DFT results

| Formula | Symmetry | System | Theory | DOS near E$_F$ (about ±0.2 eV) [states/eV per atom] | Spin polarisation in the vicinity of the Fermi level [%] | Maximum site-projected spin moment [μ_B] | E$_{strain}$ [meV/atom] | σ$_{uniaxial}$ (tensile > 0) [GPa] |
|---|---|---|---|---|---|---|---|---|
| Gd2BiO2 | I4/mmm | +0.5% uniaxial strain along [001] | r2SCAN | 0.127 | -3.29 | 6.914 | 0.148 | 0.482 |